| Compound | Space group | Theory | Remark | Highest Γ-point phonon frequency [cm^-1] |
|---|---|---|---|---|
| HfPtGa | P63/mmc, no. 194 | MACE-MPA-0 (machine-learned potential) | without LO-TO splitting | 224 |